crystal; space group; case; functional; remark; conduction band minimum below the vacuum level [eV]
GaB4As5; Imm2; (100) facet, 6.9 Å film; HISS; -; 4.44
ordered GaSe0.25S0.75; C2/m; two-dimensional crystal, 2 layers; PBEsol+D3(BJ); -; 3.95
CuCd2InS4 (copper cadmium indium sulfide); I-42m; (100) facet, 11.3 Å film; r²SCAN; -; 4.02
Ca2NH; R-3m; (11-20) facet, 3.5 Å film; HISS; -; 0.99
KAuI4 (potassium gold iodide); P21/c; (001) facet, 6.8 Å film; GGA-PBEsol; -; 4.78
ordered Hf0.5Ti0.5SSe; -; two-dimensional crystal; GAM; doubtful; 5.40
CdO (cadmium oxide); P63/mmc; (0001) facet, 9.5 Å film; TASK; -; 3.43
HfNiGe (hafnium nickel germanide); F-43m; (110) facet, 12.3 Å film; vdW-DF3-opt2; -; 4.33
In2HfO5 (indium hafnium oxide); Cmcm; (001) facet, 16.1 Å film; MVS; -; 2.89
ordered MoSe0.5Te1.5; P2/m; two-dimensional crystal, 4 layers; HSE12; -; 3.99
In3As2Sb; Cmc21; (010) facet, 11.4 Å film; DFT-LDA; -; 4.55
ZnCu2SiSSe3; Cm; (010) facet, 11.5 Å film; DFT-LDA; -; 4.41